{"formula": "KMo₂O₂Cl₆", "sg": "C2/m, #12", "xc": "DFT-r2SCAN", "Néel temperature [K]": 137, "maximum spin wave speed c_max [km s⁻¹]": 11}
{"formula": "LaMgFe2O6", "sg": "P1", "xc": "DFT-r2SCAN", "magnetic transition temperature (MFA) [K]": 642}
{"formula": "P63/mmc CuS(0001) on P-3m1 Hf2N2S(0001)", "xc": "r²SCAN+rVV10 with HSE06 band edges", "remark": "this method failed a lab check: a barrier's change between two metals on one substrate", "φBn [eV]": 0.31, "φBp [eV]": 1.44}
{"formula": "monoclinic ZrO₂", "sg": "P2₁/c, #14", "case": "nitrogen-for-oxygen substitution paired with a calcium-for-zirconium substitution", "xc": "DFT-HSE06", "remark": "Ca_Zr–N_O(+5) may not be converged; shallow levels aren't counted", "highest stable charge state [e]": 5}
{"formula": "Rb5HfS4", "sg": "Pmmn", "xc": "r²SCAN+rVV10", "cohesion energy calculated with SO coupling [eV/atom]": 3.65}
{"formula": "Y₂Cr₂Ni₁₅", "sg": "R-3m, #166", "xc": "DFT-r2SCAN", "E_form [eV/atom]": -0.17}
{"formula": "CuFe₀.₇₅Ga₀.₂₅S₂", "sg": "I-42d, #122", "case": "random alloy", "xc": "DFT-r2SCAN", "alloy formation energy relative to the end members [meV atom⁻¹]": 5.1, "interaction parameter Ω [eV per shared site]": 0.109, "net spin magnetic moment per atom [Bohr magnetons per atom]": 0.00}
{"formula": "Ba₂₀Ru₁₁IrO₄₈", "sg": "Pm, #6", "xc": "DFT-r2SCAN", "electric field gradient Vzz at Ir [×10²¹ V/m²]": 36.5, "asymmetry parameter of the electric field gradient at Ir": 0.00, "Ir quadrupolar coupling constant CQ (absolute value) [MHz]": 719, "highest Ir NQR frequency [MHz]": 360}
{"formula": "AuZn₆Ga₂", "sg": "Immm, #71", "xc": "DFT-r2SCAN", "electric field gradient Vzz at Au [×10²¹ V/m²]": -5.56, "asymmetry parameter of the electric field gradient at Au": 0.71, "Au quadrupolar coupling constant CQ (absolute value) [MHz]": 73.5, "highest Au NQR frequency [MHz]": 39.7}
{"formula": "NbAuGa2", "sg": "P4/mmm", "xc": "DFT-r2SCAN", "electric field gradient Vzz at Au [×10²¹ V/m²]": 25.6, "asymmetry parameter of the electric field gradient at Au": 0.00}
{"formula": "Y₂CoC", "sg": "Immm, #71", "xc": "r²SCAN + SOC", "magnetic anisotropy constant K [MJ/m³]": 0.17, "E_MCA [meV per magnetic atom]": 0.086}
{"formula": "LaScMoO₆", "sg": "P312, #149", "xc": "DFT-r2SCAN", "e⁻ polaron eff. mass [m_0]": 14}
{"formula": "NbV₂Sn", "sg": "Ama2, #40", "xc": "r²SCAN + SOC", "magnetic anisotropy constant K [MJ/m³]": 0.032, "E_MCA [meV per magnetic atom]": 0.0066}
{"formula": "BaLa₂Pt", "sg": "R3m, #160", "xc": "DFT-r2SCAN", "net spin moment [Bohr magnetons per atom]": 0.05}
{"formula": "Sc₂CoInC", "sg": "P4/mmm, #123", "xc": "r²SCAN + SOC", "magnetic anisotropy constant K [MJ/m³]": 0.074, "E_MCA [meV per magnetic atom]": 0.037}
{"formula": "PtSb", "sg": "P21/m", "xc": "DFT-r2SCAN", "electric field gradient Vzz at Pt [×10²¹ V/m²]": -7.94, "asymmetry parameter of the electric field gradient at Pt": 0.02}